| crystal | symmetry | case | method | remark | result |
|---|---|---|---|---|---|
| reduced-density amorphous InGaZnO₄ (ρ = 5.53 g cm⁻³) | - | O atom (bonded to 1 In, 1 Ga and 1 Zn at 1.86 to 2.11 Å), melt-quench model no. 7, without defects | LAK on r²SCAN geometries | such values missed their lab check; a learned potential made the glass | ¹⁷O QCC (C_Q) 4.05 MHz |
| amorphous SiO₂ film surface with an areal OH density of 4.1/nm² | - | reaction C4H10O3P* + H2O → BuPO3H2 + OH* at a full inhibitor layer of butylphosphonic acid (bound by BuPO3H2 + OH* → PC4H10O3* + H2O; 3.4 per nm²), slab cell with a surface area of 1.45 nm² | ωB97M-V//r²SCAN+rVV10 | r2SCAN+rVV10 missed its lab check on layers' densities and losses; one patch of a glass that a learned potential made; the saddle covers only part of the step; the slab has a lower form; the top comes before the co-reactant splits | activation energy from the adsorbed state 1.29 eV; ETS relative to the separated reactants 0.48 eV |
| Zr segregated at the Σ5 (310)[001] symmetric tilt grain boundary in bcc Mo | - | 0.78 nm² per solute atom | RPBE | the same calculation in r2SCAN missed its lab check | solute binding energy at the most stable site relative to a substitutional site in bulk Mo, negative if bound -0.43 eV |
| zinc-blende BP | - | point defect Fᵢ, defect charge +1, concentration 1e20 cm⁻³, carrier-phonon scattering not included | r²SCAN + T-matrix and Boltzmann transport | this method missed its lab check on dopants that give free carriers; rough, as an atom is too loosely held to be harmonic; its structure depends on the supercell's size | 200 K lattice thermal conductivity 407 W/m·K; 400 K lattice thermal conductivity 182 W/m·K; 600 K lattice thermal conductivity 124 W/m·K |
| Cu(111) (clean surface) | - | reaction HfCp2Cl2 → Hf(C5H5)2Cl* + Cl* (HfCp2Cl2 = dichlorobis(cyclopentadienyl)hafnium) at a full inhibitor layer of acetylacetone (enol) (bound by Hacac → C5H7O2* + ½ H2; 2.7 per nm²), less one molecule per cell,, slab cell with a surface area of 1.48 nm² | r²SCAN+rVV10 | the inhibitors move aside, over an unknown barrier | d(Hf–Cl) of the reacting pair at the TS 3.28 angstrom; d(Hf–Cu) of the reacting pair at the TS 3.20 angstrom; d(Cl–Cu) of the reacting pair at the TS 2.51 angstrom |
| gas-phase dissociative electron attachment e⁻ + SiCl2(SMe) → SiCl(SMe) + Cl⁻ | - | - | B2GP-PLYP-D3(BJ)//ωB97X-D3(BJ) | not checked against measurements | thermochemical threshold at 0 K -0.68 eV |
| bare TiN(100) | - | O atom (bonded to C and Hf, and to Ti of the surface; one of 4 alike) of intact adsorbed Hf(OMe)4, coverage 0.86 per nm² | r²SCAN ΔSCF on r²SCAN+rVV10 geometries | not checked against measurements; the hole is probably overscreened in this small cell | core-level O 1s binding-energy shift (relative to O bonded to C and Hf in gaseous Hf(OMe)4, after adding the adsorbate-free surface's work function) -1.66 eV; final-state (screening) part of the O 1s shift (relative to O bonded to C and Hf in gaseous Hf(OMe)4, after adding the adsorbate-free surface's work function) -2.16 eV |
| the reaction W((CH3)3CN)2* → W((CH3)3CN)* + (CH3)3CN* on Si-terminated tetragonal WSi2(112) | - | - | r²SCAN+rVV10//rev-vdW-DF2 | the same calculation in rev-vdW-DF2 missed its lab check; a much lower path may exist | activation barrier relative to the adsorbed reactant 1.89 eV |
| SiHF₃(ads) → SiHF₂(ads) + F(ads) on the W(110) surface | - | - | rev-vdW-DF2 | this method missed its lab check; it probably has a faster way to split; the saddle is mainly another motion than the bond's breaking | activation barrier relative to the adsorbed reactant 0.28 eV; transition-state energy relative to the gas-phase reactant 0.06 eV |
| YNiSi | #62 | after r2SCAN structural relaxation, unit cell with b < a < c | PBEsol + Boltzmann transport with a constant relaxation time | the same calculation in r2SCAN missed its lab check on Hall coefficients for a constant mean free path; so anisotropic that a polycrystal's value can lie far from the mean | normal Hall coefficient at 295 K (low field along a, negative for n-type conduction) 5.35 ×10⁻¹⁰ m³/C; low-field ordinary Hall constant at 295 K for a field applied along the b direction (positive if hole-like) -0.919 ×10⁻¹⁰ m³/C; 295 K low-field ordinary Hall coefficient (B along c, electrons negative, holes positive) 2.84 ×10⁻¹⁰ m³/C; 295 K ordinary Hall coeff. (low field, avg. over directions, − for electrons, + for holes) 2.42 ×10⁻¹⁰ m³/C |
| gas-phase reaction NbCl4(NCO) → NbCl4 + NCO | - | - | a collision-limit estimate on CCSD(T)//PBE0-D3(BJ) | not checked against measurements | upper limit of log10 k∞ (k∞ in s⁻¹) at 200 °C -14.5; upper limit of log10 k∞ (k∞ in s⁻¹) at 300 °C -8.7; upper limit of log10 k∞ (k∞ in s⁻¹) at 400 °C -4.6 |
| Rh(C₂H₄)₂(acac) adsorbed on the Rh(211) surface | - | acac: acetylacetonate | detailed balance with unit sticking on r²SCAN+rVV10//rev-vdW-DF2 | the same calculation in rev-vdW-DF2 missed its lab check on binding energies; the slab's lower magnetic state isn't used | log10 of the desorption rate constant in s⁻¹ at 200 °C -16.5; log10 of the desorption rate constant in s⁻¹ at 300 °C -10.2; log10 of the desorption rate constant in s⁻¹ at 400 °C -5.9 |
| amorphous In-Ga-Zn oxide (In:Ga:Zn = 10:1:1) | - | O atom (bonded to 4 In; 3.24 Å from the defect) at an O vacancy holding one H (charge -1; as H on metal; the missing O was bonded to 4 In; nearest metals In at 2.2 Å, In at 2.2 Å, In at 2.2 Å, In at 2.3 Å and In at 3.6 Å) | r2SCAN | not checked against measurements; a learned potential made the glass; it may ionize in a larger cell; metals trap two of the electrons, and in HSE06 such forms are almost never as stable as charge +1; without the cell's charged background, about 0.2 eV higher per unit of positive charge; with the core hole its sign may differ | ΔEB(O 1s, initial state) with respect to the pristine-film O average 0.12 eV; defect-induced initial-state shift in the O 1s binding energy of the same atom -0.14 eV |
| CdTiO₃ perovskite | - | stress-free, space group Pna21, pseudocubic axes a ≤ b ≤ c, single domain at 0 K and fixed strain | r²SCAN+rVV10 with PBEsol's Born charges and ε∞ | this method missed its lab check; the cell is polar, so this may be a frozen ferroelectric's response | smallest principal static dielectric constant εs,min 112; intermediate principal component of the diagonalized static dielectric tensor 162; ε_static (largest eigenvalue) 226 |
| gas-phase dissociative electron attachment e⁻ + ZrCp2Cl → ZrCp2⁻ + Cl | - | - | ωB97M-V//ωB97X-D3(BJ) | not checked against measurements | thermochemical threshold at 0 K 5.01 eV |
| neutral Be atom interacting with a neutral N atom in vacuum | - | lowest state found, head-on (180° c.m. scattering), c.m. energies | scalar-relativistic ωB97M-V | not checked against measurements | classical turning point at 1 eV 1.134 angstrom; classical turning point at 3 eV 1.054 angstrom; classical turning point at 10 eV 0.915 angstrom; classical turning point at 30 eV 0.733 angstrom; classical turning point at 100 eV 0.4741 angstrom; classical turning point at 300 eV 0.3051 angstrom |
| gaseous Mo(MeCp)2⁺ | - | quartet, cation of: bis(methylcyclopentadienyl)molybdenum | PBE0-D3(BJ)//ωB97X-D3(BJ) | the doublet is spin-contaminated, so the true gap may differ much | relative electronic energy of the doublet state (quartet = 0) 0.55 eV |
| gas-phase reaction e + ZnCl₂(PH₃) → PH₃⁺ + ZnCl₂ + 2e | - | - | ωB97M-V//ωB97X-D3(BJ) | not checked against measurements | thermochemical threshold at 0 K 10.22 eV |
| SiH4 adsorbed on Sc/Si-terminated ScSi(010) (axes c < a < b) | - | - | rev-vdW-DF2 | this method missed its lab check | Ead (negative = bound) -1.08 eV |
| neutral Zr atom interacting with a neutral Bi atom in vacuum | - | lowest electronic state found, unrestricted calculation | scalar-relativistic r²SCAN | - | ⟨S²⟩ at 2.4 Å 0.77 |
| amorphous HfO₂ film surface with an areal OH density of 6.7/nm² | - | inhibitor layer of 3-hexyne (bound by hexyne + H* → C6H11*), 0.8 molecules per nm² in a 1.19 nm² surface cell | r²SCAN+rVV10 | one patch of a glass that a learned potential made; this layer may not form | fraction of surface area covered by the molecules' vdW spheres 0.28; diameter of the widest gap between adsorbed molecules 8.2 angstrom; mean z_top of the molecules above the surface 4.7 angstrom |
| hydrogenated amorphous carbon with 36 atomic percent hydrogen (simulated as C₉₆H₅₄) | - | one triplet O2 molecule | r²SCAN on r²SCAN+rVV10 geometries | not checked against measurements; the glass is a bond-switching model; the search can miss sites where the gas takes an electron or reacts; in some cells another electronic state may be lower | E(host + gas) − E(host) − E(free gas) at the most stable site (median of 5 cells) -0.09 eV |
| an As dangling bond (backed by two Ga) near the interface of Al2O3 on As-terminated GaAs(001) | - | 0.7 Å into the GaAs from interface 1, the upper As-terminated (001) face of GaAs against Al2O3, total charge +1, reaction: As-H + H in a bond of the channel → bare As + H2 | r2SCAN | one path at one site in one model; the bonds that change differ from those named; an end point may not be fully relaxed; a higher saddle may be missing; more than one step, with one saddle converged; the path dips below its start; the reactants have a lower arrangement; not checked against measurements | Ea (forward) 0.70 eV |
| C replacing Si at the Σ5 (210) symmetric tilt boundary about [001] in fluorite-structured NiSi₂ | - | Si-site substitution, d = 1.4 Å from the GB plane, GB area per solute 1.30 nm² | r2SCAN | not checked against measurements; the solute relaxes over 1 Å off that site | E_seg vs. substitutional solute in bulk NiSi₂ (E_seg < 0: segregation favored) -1.56 eV |
| TiBr₄ adsorbed on clean Si(100)-(2×2), primitive cell, buckled dimers | - | coverage 0.85 per nm², reacted: split into TiBr3 (on Si) and Br (on Si), 1 Br-Ti bond opened | r²SCAN+rVV10 | this method missed its lab check; other products may be lower | ΔE_ads, reactive, from the gas phase (exothermic < 0) -2.42 eV |
| molybdenum interstitial in amorphous Ga₂O₃ | - | total cell charge 0, mean over cells of the lowest-energy site | r²SCAN+rVV10 on r²SCAN geometries | not checked against measurements; a learned potential made the glass; charge or spin leaves the guest in some cells | E_sol vs. bulk Mo 0.86 eV; solution energy relative to an isolated Mo atom -5.12 eV |
| Mo_Si in RhSi(011) (MnP type, Si termination, depth 1.4 Å) | - | lattice parameters b < a < c | RPBE on rescaled rev-vdW-DF2 geometries | the same calculation in rev-vdW-DF2 missed its lab check on pure metals; a whole plane shifted sideways, so it may depend on the slab's size; reference state: a whole plane shifted sideways, so it may depend on the slab's size | segregation energy relative to the equivalent site 4.2 Å below the surface (negative if this site is favored) -0.17 eV |
| Σ33 (225)[1-10] symmetric tilt grain boundary in fcc Au | - | - | PBEsol + SOC + Landauer transport | the same calculation in r2SCAN missed its lab check; may include another fault beside the boundary; a lower structure may exist; may depend on the cell's size; the boundary changed form in its last relaxation | resistance–area product (RA) 0.169 fΩ m²; mean electron reflection probability 12.9 %; Landauer G/A 0.7604 ×10¹⁵ S/m² |
| clean Si₀.₅Ge₀.₅(100)-p(2×2) with buckled dimers | - | C atom (in CH3; bonded to 3 H, and to Si of the surface) of reacted AlMe3 (split into C2H6Al (on Ge and Si) and CH3 (on Si)), adsorption density 0.82 nm⁻² | HSE06 ΔSCF on r²SCAN+rVV10 geometries | its lab check passed, but had no case like this; one random arrangement of the alloy; other products may be lower | carbon 1s ionisation energy referred to the adsorbate-free surface's vacuum level after calibration against a single measured line 288.81 eV |
| O dangling bond (backed by one Si) with F in place of the O near the interface of SiO2 on the polar faces of 4H-SiC | - | 3.3 Å into a-SiO₂ from interface 1, SiO₂/4H-SiC(0001) (Si face) | HSE06 | one site in one model; shallow levels aren't counted | charge state stable throughout the bandgap of 4H-SiC 0.00 e |
| (110) facet of MgF₂ | - | reaction Mg* + F* + SiH4(g) → MgH* + SiH3F(g) at a top Mg atom (originally bonded to 5 F), A = 1.58 nm² per surface cell | r²SCAN+rVV10 | not checked against measurements; a state may be metastable | ligand uptake energy (negative = exothermic) 1.44 eV |
| N dangling bond (backed by three Ga) near the interface of Al₂SiO₅ on GaN(0001) | - | 1.1 Å into the GaN from interface 2, the N face, (000-1), of GaN against Al2SiO5, total charge 0, reaction: N• + H2 → N-H + H | LC-ωPBE | one path at one site in one model; the released atom ends up bonded, not free; not checked against measurements | FS energy referenced to the separated reactants, neutral dangling bond and gas-phase H₂ -0.26 eV; energy of the separated products relative to the separated reactants -0.42 eV |